First-principles data

1. gas-phase dissociation GeMe(OH) → Ge(OH) + CH3: ωB97M-V//ωB97X-D3(BJ) (remark: not checked against measurements) bond dissociation energy at 0 K 2.78 eV
2. interstitial C atom close to the interface between SiO2 and 4H-SiC(1-100), 0.9 Å into the 4H-SiC from interface 1, bonded to 3 C at charge +2, bonded to 3 C + 1 Si at charge -4: hybrid DFT (HSE06) (remark: one site in one model; a metastable level; includes a wider rearrangement of the stack; the defect moves or rebonds away from this site; this method missed its lab check) (0/-1) charge transition level above the VBM of 4H-SiC 2.93 eV, EC − ε(0/-1) of 4H-SiC 0.20 eV, (0/-1) charge transition level above the VBM of amorphous SiO2 5.08 eV, thermodynamic transition level (0/-1), energy below the conduction band minimum of amorphous SiO2 2.39 eV
3. single interstitial Zn atom in a-Al3O3N, charge q = +1, EF − E_VBM = Eg/2, mean of the per-cell minimum-energy sites: PBEsol on r2SCAN geometries (remark: not checked against measurements; a learned potential made the glass; the glass settled further in some cells) incorporation energy with respect to bulk Zn 1.96 eV, dissolution energy with respect to a free Zn atom 0.37 eV
4. interstitial H near the interface of pseudomorphic Si0.5Ge0.5 on Si(001), 1.4 Å into the Si from interface 1, bonded to 2 Si at charge +1, bonded to 1 Si at charge -1: DFT (r2SCAN) (remark: one site in one model; the same calculation in HSE06 missed its lab check) defect transition level (+1/-1) above EV of Si0.5Ge0.5 0.01 eV